DFT results

β-silicon nitride (P63/m), Os dopant on a Si site (Os_Si), charge -1, spin 1/2, about Cs symmetry, nucleus: Si with 4 N at 1.66 to 1.75 Å, 3.09 Å from the atom with the most spin, mean of 2 alike | DD-PBE0 on HSE06 geometries | net spin within the atom's Voronoi cell: 0.016 electrons